Simulation summary

2H-MoTe2 (P63/mmc) with F on 1% of the Te sites (2.6×10²⁰ cm⁻³), bulk layered crystal, periodic array of neutral dopants, at the undoped r2SCAN+rVV10 lattice, site symmetry m
functional: r2SCAN+rVV10
remark: not checked against measurements; another form is close in energy, and other methods may prefer it
mean NN distance dNN of F: 2.388 Å
minimum nearest-neighbor bond length d_min of F: 2.176 Å
longest F nearest-neighbor bond length: 2.812 Å
distance of F from the ideal lattice position: 0.69 Å
magnetic moment per dopant atom: 1 μB
mean nearest-neighbour distance at the substitution site in the pristine host: 2.722 Å

anatase TiO2 (I41/amd) with F on 0.781% of the O sites (4.6×10²⁰ cm⁻³), periodic array of neutral dopants, at the undoped r2SCAN lattice, site symmetry mm2
functional: DFT (r2SCAN)
remark: not checked against measurements
mean NN distance dNN of F: 2.106 Å
minimum nearest-neighbor bond length d_min of F: 2.054 Å
longest F nearest-neighbor bond length: 2.210 Å
distance of F from the ideal lattice position: 0.11 Å
mean nearest-neighbour distance at the substitution site in the pristine host: 1.951 Å